Al1 Li1 Lu4 Se8 (F4̄3m, No. 216), neutral missing Se atom (next to 1 Al), 28-site supercell / DFT (PBEsol) / largest shift of a host atom 0.452 Å
Hg4 S2 Se1 Te1 (P4̄m2, No. 115), neutral Hg interstitial, 32-site supercell / DFT (PBEsol) / largest shift of a host atom 2.158 Å
B1 Co1 Ni1 (Ima2, No. 46), neutral O interstitial, 24-site supercell / DFT (PBEsol) / largest shift of a host atom 0.198 Å
W4Se7Te (P3m1), neutral Te interstitial, 36-atom cell / PBE+D3(BJ) / largest shift of a host atom 1.836 Å
Hf3 O8 Zr1 (Pmm2, No. 25), neutral H interstitial, 24-site supercell / DFT (PBEsol) / largest shift of a host atom 0.507 Å
magnesium plumbide (Mg₂Pb) (P3̄m1, No. 164), neutral Mg interstitial, 27-site supercell / r2SCAN meta-GGA / largest shift of a host atom 3.389 Å
TaNbCo6 (P-6m2), neutral O interstitial, 24-atom cell / r2SCAN meta-GGA / largest shift of a host atom 0.280 Å
Cl1 Ga1 Te1 (Pnnm, No. 58), neutral H interstitial, 24-site supercell / PBE+D3(BJ) / largest shift of a host atom 0.724 Å